A Mn$_\text{La}$ center in A-type La$_{2}$O$_{3}$ (charge +2, spin 1, about C3v symmetry, nucleus: Mn with 4 O at 1.68 to 1.73 Å, part of the defect and with the most spin) was studied in r²SCAN on HSE06 geometries, where its Voronoi atomic spin population ρ equals 1.719 electrons. The Pt$_\text{Si}$–Li$_\text{i}$ center in diamond cubic Si (space group Fd$\bar{3}$m, no. 227) (charge 0, spin 1/2, about C1 symmetry, nucleus: Si with 4 Si at 2.35 to 2.36 Å, 3.86 Å from the atom with the most spin, mean of 2 alike) was studied in PBEsol on HSE06 geometries (remark: the ground state is unsure), where its Voronoi atomic spin population ρ equals 0.030 electrons. Within DD-PBE0 on HSE06 geometries, the Lu$_\text{Hf}$–Sn$_\text{Hf}$ center in monoclinic HfO$_{2}$ (space group P2$_{1}$/c, no. 14) (charge 0, spin 1/2, about C1 symmetry, nucleus: Hf with 7 O at 2.00 to 2.32 Å, 2.15 Å from the atom with the most spin) is found to have a Voronoi atomic spin population ρ of -0.015 electrons. P on Si's site next to a vacancy of Si in HfSiO4 (space group I41/amd) (charge 0, spin 1/2, about C1 symmetry, nucleus: Hf with 8 O at 1.96 to 2.41 Å, 3.18 Å from the atom with the most spin) was studied in hybrid DFT (HSE06), where its Voronoi atomic spin population ρ equals -0.001 electrons and its atomic d spin population ρ$_{d}$ (PAW sphere) equals -0.001 electrons. Within r²SCAN on HSE06 geometries, Hf on Y's site next to a vacancy of O in cubic Y2O3 (space group Ia-3) (charge 0, spin 1/2, on the Y site with 6 O at a mean 2.28 Å, about C1 symmetry, nucleus: Y with 5 O at 2.24 to 2.35 Å, with the most spin) is found to have a Voronoi atomic spin population ρ of 0.213 electrons. Within r²SCAN on HSE06 geometries, the Si$_\text{Ga}$–V$_\text{Ga}$ center in zincblende GaAs (charge 0, spin 1, about C1 symmetry, nucleus: Ga with 4 As at 2.45 to 2.52 Å, 5.95 Å from the atom with the most spin) (remark: the ground state is unsure) is found to have a Voronoi atomic spin population ρ of 0.024 electrons. Within r²SCAN on HSE06 geometries, vanadium (V, which isn't a vacancy) on Si's site next to interstitial C in 4H-SiC (space group P63mc) (4H polytype, charge +2, spin 1/2, on the quasi-cubic site of Si, about Cs symmetry, nucleus: Si with 4 C at 1.87 to 1.88 Å, 3.27 Å from the atom with the most spin, mean of 2 alike) is found to have a Voronoi atomic spin population ρ of 0.009 electrons. Within hybrid DFT (HSE06), a Ni$_\text{Si}$ center in zincblende Si$_{0.5}$Ge$_{0.5}$ (space group F$\bar{4}$3m, no. 216) (an ordered alloy, charge -2, spin 1, about C3v symmetry, nucleus: Ge with 1 Ni at 2.33 Å and 3 Si at 2.37 Å, 2.33 Å from the atom with the most spin) is found to have a Voronoi atomic spin population ρ of 0.000 electrons, an atomic s spin population ρ$_{s}$ (PAW sphere) of -0.004 electrons, a l = 1 component of the spin population in the atom's PAW sphere of -0.011 electrons and an atomic d spin population ρ$_{d}$ (PAW sphere) of 0.007 electrons. The Al$_\text{Si}$–Sn$_\text{Si}$ center in α-quartz SiO$_{2}$ (charge 0, spin 1/2, about C1 symmetry, nucleus: Si with 4 O at 1.61 to 1.62 Å, 3.68 Å from the atom with the most spin) was studied in r²SCAN on HSE06 geometries (remark: HSE06, which gave the structure, may spread the hole too far), where its Voronoi atomic spin population ρ equals -0.002 electrons. The N$_\text{Ge}$–V$_\text{Ge}$ center in diamond-cubic Ge (space group Fd$\bar{3}$m, no. 227) (at the measured lattice, charge -2, spin 1/2, about Cs symmetry, nucleus: Ge with 4 Ge at 2.45 to 2.47 Å, 4.28 Å from the atom with the most spin, mean of 2 alike) was studied in DD-PBE0 on HSE06 geometries (remark: probably depends on the cell's size; sensitive to the k-mesh), where its Voronoi atomic spin population ρ equals 0.021 electrons. Within r²SCAN on HSE06 geometries, an Os$_\text{Al}$ center in wurtzite AlN (charge -1, spin 1, about C3v symmetry, nucleus: Os with 4 N at 2.11 to 2.17 Å, part of the defect and with the most spin) is found to have a Voronoi atomic spin population ρ of 1.299 electrons. Within DD-PBE0 on HSE06 geometries, Ta on Sn's site next to Zn on Sn's site in rutile SnO2 (space group P42/mnm) (charge +1, spin 1, about C1 symmetry, nucleus: Ta with 6 O at 1.86 to 2.09 Å, part of the defect, 4.9 Å from the atom with the most spin) is found to have a Voronoi atomic spin population ρ of -0.002 electrons. Within PBEsol on HSE06 geometries, C on Si's site next to Ti on Si's site in beta-Si3N4 (space group P63/m) (charge -3, spin 1/2, about C1 symmetry, nucleus: Si with 4 N at 1.65 to 1.75 Å, 3.08 Å from the atom with the most spin) is found to have a Voronoi atomic spin population ρ of 0.006 electrons. An Y$_\text{Zr}$ center in ordered Hf$_{0.5}$Zr$_{0.5}$O$_{2}$ (space group Pc, no. 7) (polar orthorhombic phase, Hf and Zr in alternate (001) planes, charge 0, spin 1/2, about C1 symmetry, nucleus: Hf with 7 O at 2.03 to 2.28 Å, 4.53 Å from the atom with the most spin) was studied in hybrid DFT (HSE06) (remark: a lower, rearranged state exists), where its Voronoi atomic spin population ρ equals 0.001 electrons, its l = 1 component of the spin population in the atom's PAW sphere equals 0.001 electrons and its atomic d spin population ρ$_{d}$ (PAW sphere) equals -0.001 electrons. Within hybrid DFT (HSE06), an Os$_\text{Zr}$ center in monoclinic ZrO$_{2}$ (space group P2$_{1}$/c, no. 14) (charge +1, spin 3/2, about C1 symmetry, nucleus: Zr with 7 O at 2.04 to 2.25 Å, 3.22 Å from the atom with the most spin) is found to have a Voronoi atomic spin population ρ of 0.003 electrons, an atomic s spin population ρ$_{s}$ (PAW sphere) of 0.003 electrons and a l = 1 component of the spin population in the atom's PAW sphere of 0.001 electrons. Within PBEsol on HSE06 geometries, a Mo$_\text{Ti}$ center in rutile TiO$_{2}$ (charge -1, spin 3/2, about D2h symmetry, nucleus: Ti with 6 O at 1.90 to 2.01 Å, 2.95 Å from the atom with the most spin, mean of 2 alike) is found to have a Voronoi atomic spin population ρ of 0.081 electrons. The F$_\text{O}$–Y$_\text{Al}$ center in alpha-Al$_{2}$O$_{3}$ (space group R$\bar{3}$c, no. 167) (charge 0, spin 1/2, about C1 symmetry, nucleus: F with 2 Al at 1.72 to 1.86 Å and 1 Y at 2.12 Å, part of the defect, 2.12 Å from the atom with the most spin) was studied in PBEsol on HSE06 geometries (remark: this charge is never the stable one), where its Voronoi atomic spin population ρ equals 0.108 electrons. Within DD-PBE0 on HSE06 geometries, B on Si's site next to N on O's site in Si2N2O (space group Cmc21) (charge +1, spin 1/2, about C1 symmetry, nucleus: Si with 4 N at 1.66 to 1.77 Å, 1.75 Å from the atom with the most spin) is found to have a Voronoi atomic spin population ρ of 0.003 electrons. Within PBEsol on HSE06 geometries, Si on Ga's site next to Te on P's site in zinc-blende GaP (space group F-43m) (charge +1, spin 1/2, about C3v symmetry, nucleus: Ga with 4 P at 2.35 to 2.37 Å, 3.35 Å from the atom with the most spin, mean of 3 alike) (remark: this charge is never the stable one) is found to have a Voronoi atomic spin population ρ of 0.023 electrons. Within hybrid DFT (HSE06), F on O's site next to Sc on Mg's site in MgO (space group Fm-3m) (charge 0, spin 1, about Cs symmetry, nucleus: F with 3 Mg at 1.95 to 1.98 Å and 1 Sc at 2.34 Å, part of the defect, 2.34 Å from the atom with the most spin) (remark: the ground state is unsure) is found to have a Voronoi atomic spin population ρ of 0.165 electrons, an atomic s spin population ρ$_{s}$ (PAW sphere) of 0.013 electrons and a l = 1 component of the spin population in the atom's PAW sphere of 0.039 electrons. Within PBEsol on HSE06 geometries, Sc on Ga's site next to interstitial N in wurtzite GaN (space group P63mc) (charge +2, spin 1/2, about Cs symmetry, nucleus: Ga with 4 N at 1.91 to 2.01 Å, 4.54 Å from the atom with the most spin, mean of 2 alike) is found to have a Voronoi atomic spin population ρ of 0.003 electrons.